First-principles data

3C-GaP, Ga-site Ge (Ge_Ga) / r2SCAN meta-GGA (remark: this charge state isn't settled) / d_NN(Ge–P) at q = 0: 2.40 Å / displacement of Ge from the lattice site in charge state 0: 0.09 Å